{"formula": "KSb2(PO4)(SO4)2", "sg": "P-1", "case": "CB electrons", "xc": "r2SCAN + SOC", "thermoelectric power (TEP) at 300 K with doping of 1e+18 per cubic centimetre [μV/K]": -619, "thermoelectric power (TEP) at 300 K with doping of 1e+19 per cubic centimetre [μV/K]": -421, "thermoelectric power (TEP) at 300 K with doping of 1e+20 per cubic centimetre [μV/K]": -224, "thermoelectric power (TEP) at 300 K with doping of 1e+21 per cubic centimetre [μV/K]": -64}
{"formula": "spinel zinc gallate", "case": "free holes", "xc": "HSE06 + SOC", "thermoelectric power (TEP) at 300 K with doping of 1e+18 per cubic centimetre [μV/K]": 788, "thermoelectric power (TEP) at 300 K with doping of 1e+19 per cubic centimetre [μV/K]": 590, "thermoelectric power (TEP) at 300 K with doping of 1e+20 per cubic centimetre [μV/K]": 392, "thermoelectric power (TEP) at 300 K with doping of 1e+21 per cubic centimetre [μV/K]": 196}
{"formula": "lithium tetrabromogallate", "sg": "P21/c", "case": "free holes", "xc": "r2SCAN + SOC", "thermoelectric power (TEP) at 300 K with doping of 1e+18 per cubic centimetre [μV/K]": 626, "thermoelectric power (TEP) at 300 K with doping of 1e+19 per cubic centimetre [μV/K]": 429, "thermoelectric power (TEP) at 300 K with doping of 1e+20 per cubic centimetre [μV/K]": 243, "thermoelectric power (TEP) at 300 K with doping of 1e+21 per cubic centimetre [μV/K]": 96}
{"formula": "cubic RbCdF3", "sg": "Pm-3m", "case": "electrons", "xc": "HSE06 + SOC", "thermoelectric power (TEP) at 300 K with doping of 1e+18 per cubic centimetre [μV/K]": -390, "thermoelectric power (TEP) at 300 K with doping of 1e+19 per cubic centimetre [μV/K]": -200, "thermoelectric power (TEP) at 300 K with doping of 1e+20 per cubic centimetre [μV/K]": -61}
{"formula": "Ag2HgSnTeSe3", "sg": "Cm", "case": "free holes", "xc": "r2SCAN + SOC", "remark": "The undoped crystal's own electrons and holes change the coefficient by 10 μV/K or more up to 10¹⁹ per cm³ at 300 K, up to 10²⁰ at 600 K and up to 10²⁰ at 900 K, and the second set's often at heavier doping and lower temperature too. Those values, of which some even have their sign reversed, hang on the gap, and on giving electrons and holes the same relaxation time. r2SCAN can close a real gap. HSE06 gives these bands a gap of 0.23 eV", "thermoelectric power (TEP) at 300 K with doping of 1e+18 per cubic centimetre [μV/K]": -4, "thermoelectric power (TEP) at 300 K with doping of 1e+19 per cubic centimetre [μV/K]": 162, "thermoelectric power (TEP) at 300 K with doping of 1e+20 per cubic centimetre [μV/K]": 108, "thermoelectric power (TEP) at 300 K with doping of 1e+21 per cubic centimetre [μV/K]": 55}
{"formula": "Sr2BiVO6", "sg": "Cmc21", "case": "holes", "xc": "r2SCAN + SOC", "thermoelectric power (TEP) at 300 K with doping of 1e+18 per cubic centimetre [μV/K]": 710, "thermoelectric power (TEP) at 300 K with doping of 1e+19 per cubic centimetre [μV/K]": 511, "thermoelectric power (TEP) at 300 K with doping of 1e+20 per cubic centimetre [μV/K]": 312, "thermoelectric power (TEP) at 300 K with doping of 1e+21 per cubic centimetre [μV/K]": 110}
{"formula": "ordered CuIn0.5Al0.5S2", "sg": "I-4", "case": "free holes", "xc": "r2SCAN + SOC", "remark": "The undoped crystal's own electrons and holes change the coefficient by 10 μV/K or more up to 10¹⁸ per cm³ at 900 K, and the second set's often at heavier doping and lower temperature too. Those values hang on the gap, and on giving electrons and holes the same relaxation time. r2SCAN usually makes a gap too narrow. HSE06 gives these bands a gap of 2.06 eV", "thermoelectric power (TEP) at 300 K with doping of 1e+18 per cubic centimetre [μV/K]": 650, "thermoelectric power (TEP) at 300 K with doping of 1e+19 per cubic centimetre [μV/K]": 453, "thermoelectric power (TEP) at 300 K with doping of 1e+20 per cubic centimetre [μV/K]": 266, "thermoelectric power (TEP) at 300 K with doping of 1e+21 per cubic centimetre [μV/K]": 111}
{"formula": "beta-SrCN2", "sg": "R-3m", "case": "holes", "xc": "HSE06 + SOC", "thermoelectric power (TEP) at 300 K with doping of 1e+18 per cubic centimetre [μV/K]": 588, "thermoelectric power (TEP) at 300 K with doping of 1e+19 per cubic centimetre [μV/K]": 391, "thermoelectric power (TEP) at 300 K with doping of 1e+20 per cubic centimetre [μV/K]": 208, "thermoelectric power (TEP) at 300 K with doping of 1e+21 per cubic centimetre [μV/K]": 75}
{"formula": "Ca2Ga2Se2S3", "sg": "P-3m1", "case": "free holes", "xc": "HSE06 + SOC", "thermoelectric power (TEP) at 300 K with doping of 1e+18 per cubic centimetre [μV/K]": 517, "thermoelectric power (TEP) at 300 K with doping of 1e+19 per cubic centimetre [μV/K]": 321, "thermoelectric power (TEP) at 300 K with doping of 1e+20 per cubic centimetre [μV/K]": 154, "thermoelectric power (TEP) at 300 K with doping of 1e+21 per cubic centimetre [μV/K]": 35}
{"formula": "RbAu(SeO4)2", "sg": "C2/m", "case": "electrons", "xc": "r2SCAN + SOC", "thermoelectric power (TEP) at 300 K with doping of 1e+18 per cubic centimetre [μV/K]": -718, "thermoelectric power (TEP) at 300 K with doping of 1e+19 per cubic centimetre [μV/K]": -519, "thermoelectric power (TEP) at 300 K with doping of 1e+20 per cubic centimetre [μV/K]": -321, "thermoelectric power (TEP) at 300 K with doping of 1e+21 per cubic centimetre [μV/K]": -118}
{"formula": "Ca2ZnAsN", "sg": "P21/m", "case": "free holes", "xc": "r2SCAN + SOC", "remark": "The undoped crystal's own electrons and holes change the coefficient by 10 μV/K or more up to 10¹⁸ per cm³ at 900 K, and the second set's often at heavier doping and lower temperature too. Those values hang on the gap, and on giving electrons and holes the same relaxation time. r2SCAN usually makes a gap too narrow. HSE06 gives these bands a gap of 1.45 eV", "thermoelectric power (TEP) at 300 K with doping of 1e+18 per cubic centimetre [μV/K]": 411, "thermoelectric power (TEP) at 300 K with doping of 1e+19 per cubic centimetre [μV/K]": 221, "thermoelectric power (TEP) at 300 K with doping of 1e+20 per cubic centimetre [μV/K]": 80, "thermoelectric power (TEP) at 300 K with doping of 1e+21 per cubic centimetre [μV/K]": 19}
{"formula": "ordered Sr0.25Ca0.75S", "sg": "Cmmm", "case": "CB electrons", "xc": "r2SCAN + SOC", "thermoelectric power (TEP) at 300 K with doping of 1e+18 per cubic centimetre [μV/K]": -502, "thermoelectric power (TEP) at 300 K with doping of 1e+19 per cubic centimetre [μV/K]": -306, "thermoelectric power (TEP) at 300 K with doping of 1e+20 per cubic centimetre [μV/K]": -130, "thermoelectric power (TEP) at 300 K with doping of 1e+21 per cubic centimetre [μV/K]": -33}
{"formula": "tin monosulfide", "sg": "P-1", "case": "CB electrons", "xc": "HSE06 + SOC", "thermoelectric power (TEP) at 300 K with doping of 1e+18 per cubic centimetre [μV/K]": -362, "thermoelectric power (TEP) at 300 K with doping of 1e+19 per cubic centimetre [μV/K]": -176, "thermoelectric power (TEP) at 300 K with doping of 1e+20 per cubic centimetre [μV/K]": -51}
{"formula": "layered lithium cobalt oxide", "sg": "R-3m", "case": "CB electrons", "xc": "r2SCAN+U + SOC", "thermoelectric power (TEP) at 300 K with doping of 1e+18 per cubic centimetre [μV/K]": -727, "thermoelectric power (TEP) at 300 K with doping of 1e+19 per cubic centimetre [μV/K]": -529, "thermoelectric power (TEP) at 300 K with doping of 1e+20 per cubic centimetre [μV/K]": -333, "thermoelectric power (TEP) at 300 K with doping of 1e+21 per cubic centimetre [μV/K]": -153}
{"formula": "platinum tetrafluoride", "sg": "Fdd2", "case": "free holes", "xc": "HSE06 + SOC", "remark": "The holes are so heavy that they may hop rather than move in bands, which the calculation assumes", "thermoelectric power (TEP) at 300 K with doping of 1e+18 per cubic centimetre [μV/K]": 804, "thermoelectric power (TEP) at 300 K with doping of 1e+19 per cubic centimetre [μV/K]": 605, "thermoelectric power (TEP) at 300 K with doping of 1e+20 per cubic centimetre [μV/K]": 407, "thermoelectric power (TEP) at 300 K with doping of 1e+21 per cubic centimetre [μV/K]": 205}
{"formula": "InNbO3", "sg": "R-3", "case": "holes", "xc": "HSE06 + SOC", "thermoelectric power (TEP) at 300 K with doping of 1e+18 per cubic centimetre [μV/K]": 411, "thermoelectric power (TEP) at 300 K with doping of 1e+19 per cubic centimetre [μV/K]": 220, "thermoelectric power (TEP) at 300 K with doping of 1e+20 per cubic centimetre [μV/K]": 73}
{"formula": "Sc2W3O12", "sg": "Pbcn", "case": "holes", "xc": "HSE", "remark": "The holes are so heavy that they may hop rather than move in bands, which the calculation assumes", "thermoelectric power (TEP) at 300 K with doping of 1e+18 per cubic centimetre [μV/K]": 706, "thermoelectric power (TEP) at 300 K with doping of 1e+19 per cubic centimetre [μV/K]": 508, "thermoelectric power (TEP) at 300 K with doping of 1e+20 per cubic centimetre [μV/K]": 312, "thermoelectric power (TEP) at 300 K with doping of 1e+21 per cubic centimetre [μV/K]": 128}
{"formula": "ordered ZnGe0.5Si0.5As2", "sg": "I-42m", "case": "CB electrons", "xc": "HSE06 + SOC", "thermoelectric power (TEP) at 300 K with doping of 1e+18 per cubic centimetre [μV/K]": -326, "thermoelectric power (TEP) at 300 K with doping of 1e+19 per cubic centimetre [μV/K]": -148, "thermoelectric power (TEP) at 300 K with doping of 1e+20 per cubic centimetre [μV/K]": -47}
{"formula": "BaSeS2", "sg": "P-421m", "case": "free holes", "xc": "r2SCAN + SOC", "thermoelectric power (TEP) at 300 K with doping of 1e+18 per cubic centimetre [μV/K]": 590, "thermoelectric power (TEP) at 300 K with doping of 1e+19 per cubic centimetre [μV/K]": 394, "thermoelectric power (TEP) at 300 K with doping of 1e+20 per cubic centimetre [μV/K]": 209, "thermoelectric power (TEP) at 300 K with doping of 1e+21 per cubic centimetre [μV/K]": 85}
{"formula": "Sr2Sc2(B2O5)(BO3)2", "sg": "P-1", "case": "free holes", "xc": "r2SCAN + SOC", "thermoelectric power (TEP) at 300 K with doping of 1e+18 per cubic centimetre [μV/K]": 681, "thermoelectric power (TEP) at 300 K with doping of 1e+19 per cubic centimetre [μV/K]": 483, "thermoelectric power (TEP) at 300 K with doping of 1e+20 per cubic centimetre [μV/K]": 288, "thermoelectric power (TEP) at 300 K with doping of 1e+21 per cubic centimetre [μV/K]": 108}
{"formula": "ordered Cd0.8Zn0.2Se", "sg": "R3m", "case": "free holes", "xc": "HSE06 + SOC", "thermoelectric power (TEP) at 300 K with doping of 1e+18 per cubic centimetre [μV/K]": 448, "thermoelectric power (TEP) at 300 K with doping of 1e+19 per cubic centimetre [μV/K]": 260, "thermoelectric power (TEP) at 300 K with doping of 1e+20 per cubic centimetre [μV/K]": 117, "thermoelectric power (TEP) at 300 K with doping of 1e+21 per cubic centimetre [μV/K]": 43}
{"formula": "InTeS", "sg": "P21/c", "case": "CB electrons", "xc": "r2SCAN + SOC", "remark": "The undoped crystal's own electrons and holes change the coefficient by 10 μV/K or more up to 10¹⁹ per cm³ at 300 K, up to 10²⁰ at 600 K and up to 10²⁰ at 900 K, and the second set's often at heavier doping and lower temperature too. Those values, of which some even have their sign reversed, hang on the gap, and on giving electrons and holes the same relaxation time. r2SCAN usually makes a gap too narrow. HSE06 gives these bands a gap of 0.46 eV", "thermoelectric power (TEP) at 300 K with doping of 1e+18 per cubic centimetre [μV/K]": -37, "thermoelectric power (TEP) at 300 K with doping of 1e+19 per cubic centimetre [μV/K]": -176, "thermoelectric power (TEP) at 300 K with doping of 1e+20 per cubic centimetre [μV/K]": -75}
{"formula": "Cu2MgSiSeS3", "sg": "Cm", "case": "free holes", "xc": "r2SCAN + SOC", "thermoelectric power (TEP) at 300 K with doping of 1e+18 per cubic centimetre [μV/K]": 603, "thermoelectric power (TEP) at 300 K with doping of 1e+19 per cubic centimetre [μV/K]": 406, "thermoelectric power (TEP) at 300 K with doping of 1e+20 per cubic centimetre [μV/K]": 225, "thermoelectric power (TEP) at 300 K with doping of 1e+21 per cubic centimetre [μV/K]": 112}
{"formula": "Rb2Hg2PdCl8", "sg": "C2/m", "case": "CB electrons", "xc": "r2SCAN + SOC", "thermoelectric power (TEP) at 300 K with doping of 1e+18 per cubic centimetre [μV/K]": -699, "thermoelectric power (TEP) at 300 K with doping of 1e+19 per cubic centimetre [μV/K]": -501, "thermoelectric power (TEP) at 300 K with doping of 1e+20 per cubic centimetre [μV/K]": -301, "thermoelectric power (TEP) at 300 K with doping of 1e+21 per cubic centimetre [μV/K]": -91}